MACE-MPA-0 (machine-learned potential) run on Cd2C [Fm-3m] (remark: without LO-TO splitting) finished: highest optical phonon frequency at Γ = 124 1/cm
PBE+D3(BJ) run on ScSb3STe5 [R3m] (remark: doubtful: the gap is so narrow that the bands may be inverted) finished: electron band mass = 0.13 m0
vdW-DF2 run on K3Sb [P63/mmc], at 4 GPa finished: electron band mass = 0.13 m0
r²SCAN run on zinc-blende CuCl [F-43m] finished: hole conductivity effective mass (directional harmonic mean) = 1.012 m0 [measured: hole mass 1.8 m_e (from exciton reduced and total masses, exciton spectroscopy)]
r²SCAN run on ZrNbRu2Si2 [Pm], at 4 GPa finished: distance from niobium to the furthest atom in its first coordination sphere = 3.393 Å, relative volume change = -1.718 %
r²SCAN run on SrPbY4O8 [Amm2] finished: hole conductivity effective mass (directional harmonic mean) = 1.897 m0
MACE-MPA-0 (machine-learned potential) run on monoclinic HfO2 finished: formation energy = -3.73 eV atom⁻¹ [measured: formation enthalpy -1140 kJ/mol (monoclinic, 298 K)]
LDA run on Hf4Al2CN [P-3m1] finished: volume per atom = 15.5 Å³/atom
MACE-MPA-0+D3(BJ) (machine-learned potential) run on YAlN2 [I41/amd] (remark: without LO-TO splitting) finished: highest optical phonon frequency at Γ = 635 1/cm
GGA-PBE run on Nd2SbO2 [I4/mmm], +1% biaxial strain in the (110) plane (remark: doubtful: the reference from which the result counts may be unsound) finished: energy difference ΔE with respect to the unstrained lattice = -51.24 meV per atom
MACE-MPA-0 (machine-learned potential) run on InAl3O6 [R-3], 12% unlike-species pairs, R3 ordering finished: isotropic shear modulus μ (Hill approximation) = 108.0 GPa, modulus of elasticity (Hill average) = 276.1 GPa, largest normal-mode wavenumber at the simulation cell's Brillouin-zone center = 754.1 1/cm, relative energy taking the R3 atomic ordering with 50% unlike-species pairs as zero = 4.624 meV per atom
GGA-PBEsol run on Sc2InGa3N6 [Pm], (010) biaxial strain, ε = -1.5% finished: distance from scandium to the furthest atom in its first coordination sphere = 2.247 Å, ε⊥ (normal to the (010) plane) = 0.920 %
PET-MAD-S 1.6 (machine-learned potential) run on K2CdZnP2 [P-6m2] finished: bulk modulus B0 = 39 GPa
MACE-MPA-0 (machine-learned potential) run on CaCu2GeSe4 [I-4] finished: volume per atom = 25.1 Å³/atom
LDA run on W5Mo3 [R32] finished: calculated electronic band gap = 0.00 eV
revPBE run on Mn2NF [R-3m] (remark: not the ground state; doubtful: it includes the strain energy of another functional's geometry) finished: formation energy = -0.56 eV atom⁻¹
HSE06@PBE run on HfZr3O8 [Amm2], +3% (001) biaxial strain, out-of-plane dimension fixed finished: calculated Eg^dir = 5.748 eV
GGA-PBEsol run on GaAlN2 [P3m1], uniaxial [0001] strain of -1% finished: electron band mass = 0.24 m0
MACE-MPA-0 (machine-learned potential) run on YPdTlO4 [I4mm] (remark: without LO-TO splitting) finished: highest optical phonon frequency at Γ = 603 1/cm
GGA-PBE run on Hf3ZrO8 [P1], (001) biaxial strain, ε = +1.5% finished: calculated electronic band gap = 3.96 eV
GGA-PBE run on Pb2FeNbO6 [P4/mmm], uniaxial [001] strain of +1% (remark: not the ground state) finished: lattice constant a = 3.978 Å, unit-cell parameter c = 8.285 Å, mass density = 8.349 g/cm^3, average nearest-neighbor distance = 2.131 Å, shortest Fe–neighbor distance in the first coordination shell = 1.989 Å, distance from iron to the furthest atom in its first coordination sphere = 2.142 Å [measured: unstrained PbNb0.5Fe0.5O3 (alloy, rhombohedral perovskite, R3m): density 8.47 g/cm³ (ceramic, 298 K, X-ray density, X-ray diffraction)]
r²SCAN run on Ge2ZrSnO6 [P4/mmm], at a pressure of 8 GPa finished: calculated electronic band gap = 1.79 eV
SevenNet-0 (machine-learned potential) run on Ba2LaNbO6 [C2/m] finished: formation energy = -3.02 eV atom⁻¹
GFN1-xTB (tight binding) run on ZrSi2N4 [P21/m] (remark: doubtful) finished: electron band mass = 5.22 m0